Simulation summary

With PBE0-D3(BJ), we obtain for the gas-phase reaction SiH3(StBu) → SiH3(SH) + Me2C=CH2 (remark: not checked against measurements) a ΔH‡_298K for a single step of 207.6 kJ/mol and a one-step activation entropy at 298 K and 1 bar of 19 J/(mol K).

With r²SCAN, we obtain for an O atom (neighbours Ga at 1.88 Å (which has 4 O), Ga at 2.00 Å (4 O), Ga at 2.01 Å (4 O); 1.76 Å from the defect) at an O vacancy holding one H (charge 0; as H on metal; the missing O was bonded to 3 Ga; nearest metals Ga at 1.7 Å, Ga at 1.9 Å, Ga at 2.2 Å, In at 3.1 Å and Ga at 3.4 Å) in amorphous In-Ga oxide (In:Ga = 1:5) (remark: a learned potential made the glass; this form is never the stable one in HSE06) a s-orbital spin population in the atom's PAW sphere of 0.011 electrons and a p spin population ρp inside the atom's PAW sphere of 0.062 electrons.

Calculations on interstitial C in β-Ga2O3 (space group C2/m) (charge +3, spin 1/2, about Cs symmetry, nucleus: Ga with 6 O at 1.92 to 2.10 Å, 4.59 Å from the atom with the most spin) with PBEsol on HSE06 geometries (remark: this charge is never the stable one; the isotropic part lacks core polarization) yield a ⁶⁹Ga isotropic hyperfine coupling of 49.0 MHz and a ⁶⁹Ga anisotropic hyperfine parameter b (A∥ = a + 2b) of 1.00 MHz.

With rev-vdW-DF2, we obtain for the Ga(C6H15N)Cl3 crystal (C6H15N: SMILES CCN(CC)CC) (molecular crystal, space group Pna21, 4 formula units per primitive cell, hypothetical packing copied from the Al analogue, an ordered model of a disordered crystal) a crystal density of 1.670 g/cm3, a shortest unit-cell edge of 7.157 Å, a lattice constant along the cell axis of intermediate length of 11.816 Å and a longest unit-cell edge of 13.041 Å.

With HSE, we obtain for interstitial Ga in InGaZnO4 (space group P2/m) (with its cations ordered, net spin 1 μB at charge +2 and 0 μB at charge +1, in a metastable form at charge +1) (remark: one charge is never the lowest (negative U); the same atoms are lower as another defect) a (1+/2+) defect level above the top of the valence band of 2.71 eV and a (1+/2+) defect level below the bottom of the conduction band of 0.31 eV.

With r2SCAN on r2SCAN+rVV10 geometries, we obtain for an O atom (bonded to 3 Ru of the surface; one of 2 alike) of reacted RuO4 (split into O2Ru (on Ru) and 2 × O (on Ru)) on Ru(0001) with a quarter monolayer of atomic oxygen adsorbed at hcp hollows in a (2×2) arrangement (0.99 nm⁻² coverage) (remark: other products may be lower) a Q_Bader of O (ground state) of -0.77 e, a Bader charge of O with the core hole (hole charge included) of -0.61 e and an increase in the adsorbate's Bader electron population with the core hole (an overestimate of the charge transfer) of 0.88.

Calculations on interstitial H in amorphous In-Ga oxide (In:Ga = 2:1) (mean over samples) with HSE06 + transition-state theory with r2SCAN prefactors (remark: a learned potential made the glass; the activation energy is too high, to judge by measurements) yield an Arrhenius Ea of defect diffusivity D, charge +1, 100–400 °C of 1.30 eV.

Calculations on CHCHCHCHC adsorbed on Si-terminated TiSi(210) (axes b < c < a) with RPBE//rev-vdW-DF2 (remark: the same calculation in rev-vdW-DF2 missed its lab check) yield a formation energy (reference species: CH4(g), H2(g)) of 6.99 eV.

With r²SCAN, we obtain for Si at a Σ = 5 (001) twist boundary in fcc Rh (solute concentration at the boundary of 1 atom/0.72 nm²) (remark: not checked against measurements) a surface segregation energy from a substitutional site in bulk Rh, solute at its most stable site on either fracture surface (negative if bound) of -0.75 eV.

Calculations on the first transition state in the aqueous oxidation of the Ge-Si bond of Ge(SiH3)(OH)2-SiH3 (a cluster model of SiGe) by H2O2 (3 further explicit waters, etchant at 1 mol/L, multistep oxidation; at this point: Si-O forms and 2 H transfers) with ωB97M-V/SMD//B3LYP-D4 yield a WBI(Ge–Si_leaving) of 0.88, an IAO atomic charge at the Ge centre of 0.76 e and an IAO charge on the leaving Si of 0.58 e.

With ωB97M(2)//PBE0-D3(BJ), we obtain for the gas-phase reaction Co(EtCp)2 + HF → Co(EtCp)F + EtCpH (remark: not checked against measurements; the saddle lies below the separated products; far from the other functionals; a ground state's spin is unsure; the products need a change of spin; the barrier from the reactants' complex may be much higher) a one-step enthalpic barrier at 298 K, measured from the isolated reactants of 138.7 kJ/mol.

Calculations on an O vacancy occupied by a single H atom in amorphous In-Ga-Zn-O (In:Ga:Zn = 5:1:3) (local environment 3 In + 1 Zn, mean of 5 sites, EF at the CB minimum, energy references ½O2 and ½H2) with HSE (remark: a learned potential made the glass; not checked against measurements) yield a defect formation energy, q = +1 of 2.72 eV.

Calculations on Sr on Hf's site next to interstitial H in monoclinic HfO2 (space group P21/c) (charge -1, C1 symmetry, atom: the defect's H, with 1 O, 1 Hf and 1 Sr as neighbours) with r²SCAN yield an on-site force constant along the stiffest axis (all other atoms fixed) of 45.6 eV/Å², a self-force constant along the middle principal axis with the rest of the lattice frozen of 2.67 eV/Å², a self-force constant along the softest principal axis with the rest of the lattice frozen of 1.53 eV/Å² and a harmonic zero-point energy difference (H minus D) of 88 meV.

Calculations on wurtzite ZnO with Mg on 16.7% of the cation sites ((0001) film at +2% biaxial strain, one quasi-random Zn40Mg8O48 cell) with r²SCAN (remark: not checked against measurements) yield a longitudinal wave velocity along the c axis at constant electric displacement of 6.22 km s⁻¹.

With ωB97M-V//PBE0-D3(BJ), we obtain for gaseous Ga(acac) (acac: acetylacetonato) a ground-state spin multiplicity of 1.

With PBEsol ΔSCF on r2SCAN+rVV10 geometries, we obtain for a surface O atom (bonded to 2 Zr, and to C of the adsorbate; 0.1 Å above the adsorbate-free surface's top heavy atom) beside intact adsorbed hexafluoroacetylacetone (enol) on clean monoclinic ZrO2(-111) surface (0.75 nm⁻² coverage) (remark: its lab check passed, but had no case like this; at best metastable, as a reacted form is lower) a BE(O 1s) relative to E_vac of the surface prior to adsorption (single-line experimental calibration) of 536.68 eV and a XPS chemical shift of O 1s from the substrate component of 1.34 eV.